When the nearest metal to an H on metal at an O vacancy holding two H (charge 0) in amorphous InGaZnO4 of low density (5.24 g/cm³) is calculated with LAK on r²SCAN geometries (remark: such values missed their lab check; a learned potential made the glass; most sites include a lasting rearrangement of the glass), the mean absolute ⁶⁷Zn quadrupolar coupling constant C_Q over 5 sites where that atom is Zn is 26.7 MHz, the ⁶⁷Zn C_Q magnitude (min of 5 Zn sites) is 16.3 MHz, the maximum magnitude of the ⁶⁷Zn quadrupolar coupling constant C_Q over 5 sites where that atom is Zn is 34.5 MHz and the ⁶⁷Zn C_Q magnitude std. dev. (1σ, 5 Zn sites) is 7.2 MHz.